formula  space group  theory  net μ_spin (SOC) [μB per formula unit]
Cs₃HfF₈  I4̄2m, no. 121  r2SCAN  1.00
Y₈C₄Bi  C2/m, no. 12  r2SCAN  3.50
La₅Pb₃  P6₃/mcm, no. 193  r2SCAN  2.96
Sc11Ir4In9  Cmmm  r2SCAN  0.63
Zr₂Ir₃Sn₂  R3m, no. 160  r2SCAN  0.89
Rb2ScTe3O12  R-3m  r2SCAN  1.00
Ta₃Te₂Se₄  P6̄m2, no. 187  r²SCAN+rVV10  1.38
Y₃IrSn₂  Pnma, no. 62  r2SCAN  0.25